DFT results

compound, symmetry, theory, result
Al7P4Sb3, R3m, PET-OMAD-S (machine-learned potential), lowest optical-branch frequency at the BZ center (negative for an imaginary mode) 33.96 cm-1; average lattice thermal conductivity at 300 K 17.58 W/m·K; κph(300 K) perpendicular to the c axis 21.09 W/m·K; phonon thermal conductivity along the c-axis at 300 K 10.55 W/m·K; average lattice thermal conductivity of the isotopically pure crystal at 300 K 17.72 W/m·K
BaLaRu2Ge2, P4mm, DFT (PBEsol), lowest optical-branch frequency at the BZ center (negative for an imaginary mode) 80.04 cm-1; phonon contribution to the basal-plane electrical resistivity at 300 K 87.41 μΩ·cm; 300 K lattice-scattering resistivity along c 57.85 μΩ·cm; EPC constant λ 0.366; electron mean free path λ (300 K) 3.253 nm